Simulation summary

With r2SCAN+rVV10, we obtain for Rb3Y2NpSe6 (C2/m) a mean Bader charge (Rb) of 0.79 e, a mean Bader charge (Y) of 1.98 e, a mean Bader charge (Np) of 1.81 e and a mean Bader charge (Se) of -1.35 e.